At the r²SCAN level, Cu at the (11-21)[1-100] symmetric tilt grain boundary in hcp Ru (substituting for Ru on the boundary plane, one solute atom per 0.84 nm²) (remark: this method missed its lab check) shows a segregation energy from a substitutional site in bulk Ru (negative if bound) of -0.48 eV.